Au7 Co1 (I4/mmm, no. 139) by r²SCAN -> net magnetization 0.0 μ_B/atom
FePd7 (Fm-3m), +2.25% biaxial strain in the (110) plane, other dimensions held by DFT-LDA -> strain energy Es 20.58 meV per atom, mean biaxial stress (tension positive) 9.884 GPa
Ag1 F6 Pt1 (R-3, no. 148), at 12 GPa by PET-MAD-S 1.6 (machine-learned potential) -> atomic volume 11 Å³/atom
Fe3 O8 Pb2 Y1 (P4/mmm, no. 123), at the lattice parameters of Ba2YFe3O8 by HSE -> largest local spin magnetic moment μ_spin 4.276 μ_B
Ag1 Cu1 Pd7 Sn3 (Imm2, no. 44), at the lattice parameters of Ni7AgCuSn3 by HISS -> density of states N(E) averaged over approximately EF ± 0.4 eV 0.240 states/eV per atom
Sc2Zr3Co2 (C2/m), at 4.5 GPa by r²SCAN -> density of states N(E) averaged over approximately EF ± 0.2 eV 1.039 states/eV per atom
Ag1 F5 Mg2 (Cmcm, no. 63) by HISS+SOC -> calculated minimum direct band gap 5.266 eV
Al1 In2 N4 Y1 (P4/mmm, no. 123) by AK13 -> directionally averaged hole effective mass (harmonic mean) 0.527 m₀
Mo3 S8 V1 (P-6m2, no. 187) by rSCAN -> density of states N(E) averaged over approximately EF ± 0.4 eV 0.090 states/eV per atom, spin polarization near EF -37.98 %, largest local spin magnetic moment μ_spin 0.983 μ_B
Ba1 Ge2 Pt1 (R-3m, no. 166) by MACE-MPA-0 (machine-learned potential) -> atomic volume 24 Å³/atom
Hg3ZnSe3Te (Pmm2) by r²SCAN (remark: without LO-TO splitting) -> highest optical phonon frequency at Γ 189 cm-1
At1 Ba2 Na1 O6 (Fm-3m, no. 225), -2.4% uniaxial deformation along [001] by r²SCAN -> atomic volume 15 Å³/atom
O8 Sn1 W2 (P-3m1, no. 164) by rev-vdW-DF2 -> calculated electronic band gap 3.9 eV
Ni1 O4 Pt1 (P-3m1, no. 164), -3% uniaxial deformation along [0001] by r2SCAN+rVV10 -> CBM effective mass 1.18 m₀
In2 S3 Sb2 Te3 (P2/m, no. 10) by optB88-vdW (remark: doubtful) -> density of states N(E) averaged over approximately EF ± 0.2 eV 0.262 states/eV per atom
Ba1 Nb1 S3 (Pm-3m, no. 221) by MS-PBEl -> atomic volume 23 Å³/atom
Ag1 Ba1 La1 S3 (Cmcm, no. 63) by GGA-PBEsol -> θD^el 184.2 K
Co1 Ir1 Mg1 Sn1 (F-43m, no. 216) by MACE-MPA-0 (machine-learned potential) (remark: without LO-TO splitting) -> highest optical phonon frequency at Γ 271 cm-1
Sc3Ir2Cd3 (P-62m) by r2SCAN+SOC -> heat of formation -0.6 eV/atom
C54 RuAl2, +3.6% strain along [010], no Poisson relaxation by HSE -> calculated minimum direct band gap 1.678 eV, strain energy Es 17.35 meV per atom, longitudinal stress in uniaxial tension (+) or compression (−) 10.76 GPa
Ag2 Au6 In1 Sb1 (C2, no. 5) by HSE -> density of states N(E) averaged over approximately EF ± 0.2 eV 0.216 states/eV per atom
C3 Ta2 Ti1 V1 (R3m, no. 160) by revTPSS (remark: doubtful: it includes the strain energy of another functional's geometry) -> heat of formation -0.7 eV/atom
hafnium silicate (I41/amd, no. 141), +1% uniaxial deformation along [001] by GLLB-SC -> directionally averaged hole effective mass (harmonic mean) 3.009 m₀
Mn1 Pt7 Si2 (I4/mmm, no. 139), -3% strain along [001], no Poisson relaxation by PET-OMat-S (machine-learned potential) -> strain energy Es 13.45 meV per atom, longitudinal stress in uniaxial tension (+) or compression (−) -9.662 GPa
C12H8N2O4 (P-1, no. 2), at 4 GPa by PBEsol+D3(BJ) (remark: doubtful) -> CBM effective mass 0.87 m₀
Sn6GeSi3 (R3m), +3% biaxial strain in the (0001) plane by GFN1-xTB (tight binding) -> atomic volume 30 Å³/atom
face-centered cubic molybdenum by EAM (force field) (remark: doubtful: the cell is unstable against strain in DFT) -> GH 53.41 GPa, E_VRH 141.4 GPa, elastic constant C11 174.8 GPa, elastic constant C12 113.8 GPa, elastic constant C44 77.71 GPa, polycrystalline Poisson's ratio ν (Hill average) 0.324 [observed: Mo (Im-3m): shear modulus = 117 GPa (297 K), Poisson's ratio = 0.293 (fiber); Mo (bcc, Im-3m): Young's modulus = 324 GPa]
Ni1 Pd1 Pt1 Si2 (Pmc21, no. 26) by SevenNet-0 (machine-learned potential) (remark: doubtful: it relaxed to a cell whose proportions differ from the given one's by over 8%) -> atomic volume 14 Å³/atom
Cu8 Li1 (I4/mmm, no. 139) by SevenNet-l3i5 (machine-learned potential) -> heat of formation 0.0 eV/atom
Lu5 O1 Se4 (I4/mmm, no. 139) by SevenNet-l3i5 (machine-learned potential) -> heat of formation -1.7 eV/atom
strontium orthovanadate (C2, no. 5), (001) biaxial strain, ε = +0.8% by SOGGA11 (remark: doubtful) -> directionally averaged hole effective mass (harmonic mean) 2.992 m₀
Cu1 Li7 (Cmmm, no. 65), under +4.5% shear between [010] and [100] by HISS -> calculated electronic band gap 0.0 eV